## Sr2(NO3)(OH)3 (P-62m, no. 189), Y-for-Sr substitution
HSE06 results
remark: further charges may be stable
(1+/0) CTL above the VBM: 4.09 eV
(1+/0) CTL below the CBM: 0.66 eV

## SrTiN2 (P4/nmm, no. 129), vacant Ti site
HSE06 results
(3−/4−) CTL above the VBM: 1.95 eV
(3−/4−) CTL below the CBM: 0.00 eV

## Ag2HgGeTe3S (Cm, no. 8), (110) surface plane, terminated by a half-occupied layer of Te over Hg, from the bulk band edges
r²SCAN+rVV10 results
conduction band minimum below the vacuum level: 4.73 eV

## Ba4CaMg (P4/mmm, no. 123), (101) surface plane, terminated by Ba over Ba and Ba
r2SCAN results
WF: 2.40 eV